Computed values

According to r2SCAN, RuIr$_{3}$Sc$_{2}$As$_{4}$ (space group C222) has an avg. distance from Ir to its 4 NNs of 2.453 Å.
At the HSE06+D3(BJ) level, V substituting for Nb in 1T-NbS2 (space group P-3m1) (1 in 9) (remark: doubtful) shows a net spin magnetization integrated over the cell of 2.668 μ_B.
According to HSE06, Zn$_{3}$Mg$_{2}$S$_{4}$Te (space group R3m) has a formation enthalpy of -1.03 eV atom⁻¹.
According to HISS, the (11$\bar{2}$0) InCuSc surface (space group P6$_{3}$/mmc) (4.5 Å film) has a density of states within about 0.2 eV of the Fermi energy of 0.571 states/eV per atom.
According to r2SCAN+D3(BJ)-ATM+SOC, silver on the cadmium site (AgCd) in InCdSbS (space group R3m) (1 in 7) (remark: doubtful) has an energy of substitution of 0.96 eV.
At the r2SCAN level, RuSc$_{2}$LiO$_{6}$ (space group P2$_{1}$/c) (remark: not the ground state) shows a maximum local spin moment of 1.754 μ_B.
According to HSE06, the (111) AuSr$_{6}$Ba$_{2}$ surface (space group Fm$\bar{3}$m) (7.0 Å film) has a work function of 2.54 eV.
According to optB88-vdW, Zr3V2C5 (space group C2/m) has a density of states within about 0.4 eV of the Fermi energy of 0.427 states/eV per atom.
At the HSE06 level, Al$_{5}$Ni$_{2}$Rh$_{2}$Ir (space group R3m) shows a calculated band gap of 0.00 eV.
According to LDA, Al$_{8}$MoW$_{2}$ (space group C2/m) (remark: doubtful: the average over energy may be far from the value at the Fermi level itself, and can even change the other way) has a density of states within about 0.4 eV of the Fermi energy of 0.226 states/eV per atom.
According to HSE06, the (110) ordered InAs$_{0.5}$Sb$_{0.5}$ surface (space group I$\bar{4}$2d) (13.4 Å film) has an E$_{vac}$ − E$_{VBM}$ of 5.03 eV.
At the mBEEF level, a neutral Cr vacancy (3-fold site) in Cr5B2Ge (space group I4/mcm) (32-atom cell) shows a density of states within about 0.4 eV of the Fermi energy of 0.837 states/eV per atom.
At the r2SCAN+D3(BJ) level, TaZrHfTiSe$_{8}$ (space group P2/m) shows a V/N of 23.6 Å³/atom.
At the HISS level, the (100) surface of Pd4Sn (space group Fdd2) (9.6 Å film) (remark: doubtful: the cells may differ in a second way, such as a distortion that only some of them made, so their differences needn't come from the stated change) shows a work function of 4.94 eV.
According to vdW-DF2, In$_{8}$Au$_{4}$TiZr$_{3}$ (space group I4/mmm) has a calculated band gap of 0.00 eV.
At the r2SCAN level, Sn$_{2}$Nb$_{3}$Hf$_{3}$ (space group R$\bar{3}$) shows a calculated band gap of 0.00 eV.
According to PET-OMat-S+D3(BJ) (machine-learned potential), tellurium on the iodine site (TeI) in AgBa$_{2}$O$_{6}$I (space group R$\bar{3}$) (1 in 4) has an energy of substitution of -1.90 eV.
According to PBEsol, zirconium on the hafnium site (ZrHf) in HfGe$_{2}$ (space group C2/c) (1 in 10) has a density of states within about 0.4 eV of the Fermi energy of 0.285 states/eV per atom.
According to PBEsol, the (100) surface of Hg3ZnSe4 (space group I-42m) (15.0 Å film) has a conduction band minimum below the vacuum level of 5.54 eV.
According to r2SCAN, a neutral strontium-site vacancy (VSr) in CaSrSSe (space group R3m) (28-atom cell) has a mean radial shift ⟨Δr⟩ of the defect's first neighbours (negative if inward) of 0.069 Å and a maximum atomic displacement in the host lattice of 0.141 Å.
According to HSE06, Nb substituting for V in CaV2O5 (space group Pmmn) (25% Nb) (remark: not the ground state; doubtful: the moment doesn't fit the electron count, so bands are partly filled on this k-mesh) has a calculated largest E$_{g}$ near the Fermi energy of 1.828 eV, a calculated energy gap between occupied and unoccupied states of 0.000 eV, a net spin magnetization integrated over the cell of 2.502 μ_B and a maximum local spin moment of 1.227 μ_B.
According to PET-OMat-S (machine-learned potential), the (100) AlZnNi$_{4}$ surface (space group C2/m) (11.5 Å film) has a surface formation energy of 2.10 J/m².
According to HSE06, Si substituting for Ga (12-fold site) in YCu4Ga6 (space group P-6m2) (5.56% Si) has a density of states within about 0.4 eV of the Fermi energy of 0.275 states/eV per atom.
According to r2SCAN, the (11$\bar{2}$0) Y$_{2}$CN$_{2}$O$_{2}$ surface (space group P$\bar{3}$m1) (7.4 Å film) has an E$_{vac}$ − E$_{VBM}$ of 4.83 eV.
At the r2SCAN level, the (10$\bar{1}$0) Zn$_{2}$CuY$_{3}$Mg$_{3}$ surface (space group P$\bar{6}$2m) (6.4 Å film) shows a work function of 3.00 eV.
At the HISS+SOC level, a (101)-oriented film of In$_{4}$AuRh (about 7 Å thick ({111} on the underlying cubic axes)) (remark: doubtful) shows a work function of 4.18 eV.
According to r2SCAN, a neutral tin-site vacancy (VSn) in SnMoW (space group I4/mmm) (30-atom cell, from the pure elements) has a formation enthalpy of 2.25 eV.
According to PBEsol, neutral Al on the Bi site in AlBiO4 (space group #65) (24-atom cell, chemical potentials of the pure elements) has a formation enthalpy of -2.51 eV.
According to MACE-MPA-0 (machine-learned potential), Hf2MoSi2 (space group P4/mbm) has a V/N of 16.6 Å³/atom.
At the HSE06 level, a neutral phosphorus-on-indium antisite (PIn) (site 2 of 3) in ordered In$_{0.75}$Ga$_{0.25}$P (space group I2$_{1}$2$_{1}$2$_{1}$) (32-atom cell, from the pure elements) (remark: doubtful: it includes the strain energy of another functional's geometry) shows a formation enthalpy of 2.98 eV.
According to EAM (force field), Fe2Co3Ni2 (space group R3m) has a V/N of 11.2 Å³/atom.
According to EAM (force field), Cu$_{8}$AuNi$_{2}$ (space group C2/m) has a V/N of 12.1 Å³/atom.